SevenNet-0 (machine-learned potential) gives Na4H3F in I4/mmm a bulk modulus of 23 GPa.